DFT results

Q: What does HSE06 give for CdSnI4 (R-3m)?
A: The assured m*$_{DOS}$,h (HSE06) is 2.56 m_e and the in-plane averaged m$_h$* at the HSE06 level is 1.874 m_e.

Task: estimate the HSE06 result for InGaN2 (Pna21).
Answer: assured m*$_{DOS}$,h (HSE06) 2.04 m_e